First-principles data

Formula & Case & Theory & Result \\
\hline
Zn substituting for Ti at the (011) twin boundary in C54 TiSi2 & 0.88 solute atoms per nm², with a the shortest axis and c the longest & DFT-r2SCAN & d$_{min}$(Zn-Si) 2.64 Å; d$_{min}$(Zn-Ti) 2.92 Å; Bader charge of the Zn solute 0.30 e; expansion normal to the boundary relative to the clean boundary 0.01 Å \\
MoSi$_{2}$ (C11b structure) with Mo replaced by Zn at the (112)[1$\bar{1}$0] STGB & 2.44 solute atoms per nm² & DFT-r2SCAN & d$_{min}$(Zn-Si) 2.60 Å; Bader charge of the Zn solute 0.41 e; expansion normal to the boundary relative to the clean boundary 0.14 Å \\